At the LAK on r2SCAN geometries level, an O atom (bonded to 1 In, 1 Ga and 2 Zn; 3.06 Å from the defect) at interstitial H (charge +1; as a hydroxyl; nearest metals Ga at 2.5 Å, Zn at 2.7 Å, Zn at 2.7 Å, In at 2.8 Å and Zn at 2.8 Å) in amorphous InGaZnO4 generated with a cooling rate of 3 K/ps (remark: such values missed their lab check; a learned potential made the glass) shows a quadrupole coupling C_Q of ¹⁷O of -2.81 MHz.
According to r2SCAN+rVV10, the reaction O-H* + HfCl4 → O-HfCl3* + HCl on α-cristobalite SiO2(101) slab terminated by single silanols at a coverage of 4.9 nm⁻² (cell footprint 1.63 nm²) (remark: not checked against measurements) has a reaction energy (from the separated reactants to the adsorbed products) of -0.81 eV, a reaction energy (from the separated reactants to the separated products) of -0.47 eV, a reaction energy (from the separated reactants to the separated products, with the surface annealed) of -0.61 eV and a desorption energy of the gaseous product of 0.34 eV.
According to PBEsol on r2SCAN+rVV10 geometries, an unsupported (11-20) slab of corundum-type α-Al2O3 (space group R-3c) containing 6 cation layers (hkl for a 4.8 × 4.8 × 13.0 Å cell, adsorbate-free, in-plane cell optimized, areas quoted as cleaved) (remark: not checked against measurements) has a surface energy (mean of both faces) of 2.15 J/m2, an energy relative to the bulk α (corundum, R-3c) phase of 398.0 meV per cation and a magnitude of the difference between its faces' vacuum levels of 0.00 eV.
According to HSE06 ΔSCF on r2SCAN+rVV10 geometries, a surface Al atom (bonded to 3 N, and to Cl of the adsorbate; level with the adsorbate-free surface's top heavy atom) beside intact adsorbed MoO2Cl2 on bare, unpassivated (10-10) AlN (coverage 1.08 × 10¹⁴ cm⁻²) (remark: its lab check passed, but had no case like this; partly dissociated, with a bond stretched by over 18%; at best metastable, as a reacted form is lower) has a core-level Al 2p3/2 binding-energy shift (relative to the substrate's own line) of 1.33 eV.
At the ωB97X-D3(BJ) level, gaseous W(NtBu)(NMe2)⁺ (singlet, cation of: (tert-butylimido)(dimethylamido)tungsten) (remark: a ground state's spin is unsure) shows a shortest W-N distance (center to ligand) of 1.683 Å, a longest W-N distance (center to ligand) of 1.842 Å and a N-W-N angle of 104 degrees.
According to transition-state theory on optB88-vdW//r2SCAN+rVV10, the reaction Ta(NMe2)5 → Ta(NMe2)4* + NMe2* (Ta(NMe2)5 = pentakis(dimethylamido)tantalum) at a full inhibitor layer of acetylacetone (enol) (bound by Hacac → C5H7O2* + ½ H2; 2.7 per nm²), less one molecule per cell, on bare W(110) surface (1.48 nm² supercell, gas pressure 10 Pa) (remark: not checked against measurements; with estimated vibrations) has a Arrhenius activation energy of the reaction from the adsorbed state (250 °C) of 1.35 eV, a log10 of the rate constant of the reaction from the adsorbed state in s⁻¹ (250 °C) of -3.4 and a log10 of the forward rate per site in s⁻¹, ignoring the reverse reaction (250 °C) of -8.6.
According to HSE06 + one-dimensional multiphonon theory, La on Hf's site next to a vacancy of O in monoclinic HfO2 [P21/c] (on the O site with 3 Hf neighbours at a mean 2.08 Å, net spin 0 μB at charge +1 and 1 μB at charge 0) (remark: from an extrapolated curve; near or past the s-wave limit, so it only shows fast capture; such values missed their lab check badly, and real capture can be far faster) has a direct multiphonon capture cross-section at 300 K (electron capture at charge +1) of 2e-14 cm², a direct multiphonon capture cross-section at 150 K (electron capture at charge +1) of 2.6e-14 cm², a direct multiphonon capture cross-section at 450 K (electron capture at charge +1) of 1.7e-14 cm², a direct multiphonon capture coefficient at 300 K (electron capture at charge +1) of 1.9e-07 cm³/s and an activation energy of the capture cross-section near 300 K (electron capture at charge +1) of -0.01 eV.
According to r2SCAN+rVV10, the reaction PH3(g) → PH2* + H* (dissociative adsorption; PH2 goes to the Si atom and H to the C atom) at an atom of a step's edge and the lower terrace's nearest (bare Si and bare C) on 4H-SiC(000-1) with single-bilayer steps and hydrogen passivation everywhere but the reaction site (cell cross-section 2.62 nm² parallel to the surface) has a P-Si distance at the transition state (a bond that the reaction forms) of 2.36 Å, a H-C distance at the transition state (a bond that the reaction forms) of 2.34 Å, a P-H distance at the transition state (a bond that the reaction breaks) of 1.41 Å and a lower bound on the transition state's imaginary frequency of 507 cm-1.